Task: estimate the r2SCAN meta-GGA result for the (100) surface of Ca3ZnO [Imma].
Answer: electron work function 2.63 eV